Simulation summary

tetragonal Al₂FeRh in P4/mmm was studied in r2SCAN meta-GGA, where its formation energy per atom equals -0.67 eV atom⁻¹.
triclinic InPtSi₂ in P1 was studied in r2SCAN meta-GGA, where its volume equals 19.8 Å^3/atom.
tetragonal CoNbY in P4/nmm was studied in r2SCAN meta-GGA, where its maximum on-site magnetic moment equals 1.49 μ_B, its saturation magnetization equals 0.00 T, its absolute DOS spin polarization at E_F equals 0.00 % and its min(E_non-FM) − E_FM equals -59 meV per magnetic atom.
tetragonal Co₄Fe₃Sb in P4/mmm was studied in r2SCAN meta-GGA, where its density equals 8.71 g/cc, its cohesive energy E_c equals 4.51 eV atom⁻¹ and its DOS(E_F) equals 0.36 per eV per atom.
Within PBEsol+DMFT at 600 K with a fixed double counting, orthorhombic AlCo₅Si₂ in Immm (double counting: fixed, bands: pbesol, kelvin: 600) is found to have a DMFT magnetic-ion character of the band-edge states (lesser of the two edge values, 0 if there is no gap or a broad band defines it) of 0.00 %.
Within r2SCAN+U+rVV10, trigonal Fe₂Mn₂O₅ in P3m1 is found to have a magnetic moment per atom of 0.00 μB/atom.
monoclinic GeMn₂Se₅ in P2₁/m was studied in r2SCAN+rVV10, where its volume equals 21.9 Å^3/atom.
Within r2SCAN meta-GGA, monoclinic CaCu₄O₃ in Pc is found to have a density of 6.22 g/cc, a signed distance to the hull of all other phases (positive above) of 58 meV per atom, a cohesive energy E_c of 4.42 eV atom⁻¹ and a DOS(E_F) of 0.15 per eV per atom.
Within r2SCAN meta-GGA, tetragonal AsBaGaGeMnNi₃Zn in P4/nmm is found to have a shear modulus μ of 34 GPa and a Young's modulus of elasticity of 90 GPa.
The (311) surface of RbAu in Fm-3m was studied in r2SCAN meta-GGA, where its surface energy γ equals 0.23 J/m^2.
Ba2C3 in C2/m was studied in r2SCAN meta-GGA, where its volume equals 23.5 Å^3/atom.
Within HSE06 hybrid DFT, orthorhombic CdS₄Sc₂ in Cmcm is found to have a calculated min. direct gap of 2.10 eV. In experiments on CdS4Sc2 (spinel, Fd-3m), the optical gap is 2.3 eV (optical absorption).